{"formula": "gamma-Mg2GeO4", "case": "[001] axis strained uniaxially by +3%", "xc": "HISS", "lowest Γ-point phonon frequency excluding acoustic modes (imaginary reported as negative) [cm-1]": 204.2}
{"formula": "triclinic BeAg2GeTe3Se", "sg": "P1, #1", "case": "+3% equibiaxial strain in (001)", "xc": "r2SCAN meta-GGA", "lowest Γ-point phonon frequency excluding acoustic modes (imaginary reported as negative) [cm-1]": 27.77}
{"formula": "rhombohedral MgSc2HfO6", "sg": "R3, #146", "xc": "HSE06 hybrid DFT", "lowest Γ-point phonon frequency excluding acoustic modes (imaginary reported as negative) [cm-1]": 177.2}
{"formula": "hexagonal MoN2", "sg": "P6_3/mmc, #194", "case": "10 GPa", "xc": "r2SCAN meta-GGA", "lowest Γ-point phonon frequency excluding acoustic modes (imaginary reported as negative) [cm-1]": 160.2, "average lattice thermal conductivity at 300 K [W/m·K]": 144.8, "κL perpendicular to c at 300 K [W/m·K]": 136.8, "lattice thermal conductivity in the c direction at 300 K [W/m·K]": 160.8, "isotopically pure lattice thermal conductivity κ_pure at 300 K, averaged over x, y and z [W/m·K]": 212.0}
{"formula": "orthorhombic Ag2PS3", "sg": "Imm2, #44", "xc": "HSEsol", "lowest Γ-point phonon frequency excluding acoustic modes (imaginary reported as negative) [cm-1]": 46.33}
{"formula": "Ba2CdF6", "sg": "P-3m1", "xc": "r2SCAN meta-GGA", "lowest Γ-point phonon frequency excluding acoustic modes (imaginary reported as negative) [cm-1]": -120.9, "relative permittivity εr (electronic contribution, averaged over directions)": 2.550, "isotropically averaged refractive index n(λ → ∞)": 1.597, "signed birefringence (nε − nω)": 0.008}
{"formula": "trigonal Pt3Cd2Cu", "sg": "P-3m1, #164", "case": "keeping the Pt3Ag2Cu lattice", "xc": "HSE06 hybrid DFT", "lowest Γ-point phonon frequency excluding acoustic modes (imaginary reported as negative) [cm-1]": 33.79}
{"formula": "triclinic Mg6SO3Se2", "sg": "P1, #1", "case": "(100) plane strained biaxially by +3%, remaining dimensions unchanged", "xc": "DFT (PBEsol)", "lowest Γ-point phonon frequency excluding acoustic modes (imaginary reported as negative) [cm-1]": 68.29, "relative permittivity εr (electronic contribution, averaged over directions)": 4.558, "isotropically averaged refractive index n(λ → ∞)": 2.135}
{"formula": "rhombohedral ordered Ba0.5Sr0.5Te", "sg": "R-3m, #166", "case": "[11-20] axis strained uniaxially by -1.5%", "xc": "PBEsol+D3", "lowest Γ-point phonon frequency excluding acoustic modes (imaginary reported as negative) [cm-1]": 85.67}
{"formula": "trigonal Au2SnInSb", "sg": "P3m1, #156", "xc": "PET-OMat-S (machine-learned potential)", "lowest Γ-point phonon frequency excluding acoustic modes (imaginary reported as negative) [cm-1]": 42.02}
{"formula": "orthorhombic AgAl7", "sg": "Cmmm, #65", "xc": "HSE06 hybrid DFT", "lowest Γ-point phonon frequency excluding acoustic modes (imaginary reported as negative) [cm-1]": 77.49}
{"formula": "tetragonal CdSn4Se5", "sg": "I4/m, #87", "xc": "DFT (PBEsol)", "lowest Γ-point phonon frequency excluding acoustic modes (imaginary reported as negative) [cm-1]": 18.89}